Simulation summary

When Li$_{2}$InSb (P4/mmm, No. 123) (biaxial ε$_{∥}$ = +1.6%, (001) plane) is calculated with PBE+D3(BJ), the density of states N(E) averaged over approximately E$_{F}$ ± 0.2 eV is 0.291 states/eV per atom.
When Mn2AlGa2 (Cmmm) is calculated with PBE, the density of states N(E) averaged over approximately E$_{F}$ ± 0.2 eV is 0.609 states/eV per atom, the spin polarisation near the Fermi level is -27.00 % and the maximum spin magnetic moment on a single atom is 2.632 μB.
When CdCuO$_{2}$ (P4/mmm, No. 123) is calculated with vdW-DF-C09, the density of states N(E) averaged over approximately E$_{F}$ ± 0.2 eV is 0.203 states/eV per atom and the average Fermi velocity is 5.881 10⁵ m/s.
When Sn$_{5}$Si$_{3}$ (P1, No. 1) ((001) plane strained biaxially by -2.4%, remaining dimensions unchanged) is calculated with LDA, the density of states N(E) averaged over approximately E$_{F}$ ± 0.2 eV is 0.140 states/eV per atom, the E(ε) − E(0) is 11.80 meV atom⁻¹ and the mean in-plane stress (negative in compression) is -2.766 GPa.
We ran PBE on CrWN2 (P-3m1) (+1% uniaxial strain along [0001]) (remark: doubtful) and found that its density of states N(E) averaged over approximately E$_{F}$ ± 0.2 eV is 0.656 states/eV per atom, its average Fermi velocity is 4.606 10⁵ m/s, its E(ε) − E(0) is 1.860 meV atom⁻¹ and its uniaxial stress (tension positive) is 6.613 GPa.
We ran LDA on Zr$_{2}$InC MAX phase and found that its density of states N(E) averaged over approximately E$_{F}$ ± 0.2 eV is 0.295 states/eV per atom.
When HfTaNb2N4 (P3m1) is calculated with LDA, the density of states N(E) averaged over approximately E$_{F}$ ± 0.2 eV is 0.271 states/eV per atom.
We ran LDA on L11 NiCu (biaxial ε$_{∥}$ = -1%, (0001) plane) (remark: doubtful) and found that its density of states N(E) averaged over approximately E$_{F}$ ± 0.2 eV is 0.801 states/eV per atom.
We ran PBE on WTiSi$_{2}$ (Pmc2$_{1}$, No. 26) (uniaxial strain ∥ [001]: +2%, transverse dimensions constant) and found that its density of states N(E) averaged over approximately E$_{F}$ ± 0.2 eV is 0.728 states/eV per atom.
When ZrMoTe$_{4}$ (P2/m, No. 10) is calculated with r2SCAN, the density of states N(E) averaged over approximately E$_{F}$ ± 0.2 eV is 0.644 states/eV per atom.
When YMg$_{3}$Si$_{2}$ (P6/mmm, No. 191) is calculated with PBE, the density of states N(E) averaged over approximately E$_{F}$ ± 0.2 eV is 0.481 states/eV per atom.
When CuO (cupric oxide) (P4/nmm, No. 129) is calculated with r2SCAN, the density of states N(E) averaged over approximately E$_{F}$ ± 0.2 eV is 0.467 states/eV per atom and the average Fermi velocity is 5.036 10⁵ m/s.
We ran PBE on Fe$_{3}$Co$_{2}$ (C2/m, No. 12) and found that its density of states N(E) averaged over approximately E$_{F}$ ± 0.2 eV is 0.645 states/eV per atom, its spin polarisation near the Fermi level is -54.94 % and its maximum spin magnetic moment on a single atom is 2.612 μB.
We ran r2SCAN on ZrMoS4 (P-6m2) (on the lattice of TiMoS4) (remark: doubtful) and found that its density of states N(E) averaged over approximately E$_{F}$ ± 0.2 eV is 0.123 states/eV per atom.
When LiNiAl2 (Fm-3m) is calculated with PBE, the density of states N(E) averaged over approximately E$_{F}$ ± 0.2 eV is 0.250 states/eV per atom and the average Fermi velocity is 9.324 10⁵ m/s.
We ran PBEsol on BeGeBi$_{2}$ (R3m, No. 160) and found that its density of states N(E) averaged over approximately E$_{F}$ ± 0.2 eV is 0.151 states/eV per atom and its average Fermi velocity is 6.594 10⁵ m/s.